We ran HSE06 on a (1 0 0) slab of Pd$_5$Zn$_2$Si (Pbam, orthorhombic) (8.1 Å thick film) and found that its theoretical band gap E$_g$ is 0.00 eV.
We ran r²SCAN on Cr$_{Ge}$ in stannite copper zinc germanium selenide (I$\bar{4}$2m, tetragonal) (1 in every 4 substituted) and found that its total magnetic moment per cell is 2 μ_B and its largest atomic spin magnetic moment is 2.761 μ_B.
When Sr$_{Ba}$ in Ba$_2$Mg$_6$In (C2/m, monoclinic) (1 in every 8 substituted) is calculated with PBEsol, the average DOS within approximately ±0.4 eV of the Fermi level is 0.626 states/eV per atom.
We ran HSE06 on a (1 1 0) slab of Au$_4$Ag$_3$Al (P4/mmm, tetragonal) (8.4 Å thick film) (remark: doubtful: it includes the strain energy of another functional's geometry) and found that its surface energy γ is 0.88 J/m2.
We ran rVV10 on Bi$_{Nb}$ (next to 3 S and 3 Se) in ordered NbSnS$_{3.5}$Se$_{0.5}$ (P3m1, trigonal) (1 in every 6 substituted) and found that its substitutional energy is 2.47 eV.
When the (11-20) surface of CsAgTeCl6 (P312) (3.5 Å film) is calculated with r²SCAN, the E$_{vac}$ − E$_{VBM}$ is 6.10 eV.
We ran SevenNet-0 (machine-learned potential) on the (100) surface of CaY2O2 (I4/mmm) (9.7 Å film) and found that its surface energy γ is 0.54 J/m2.
When MnC4N6 (P42/mnm) is calculated with HSEsol (remark: not the ground state), the compression modulus is 32 GPa.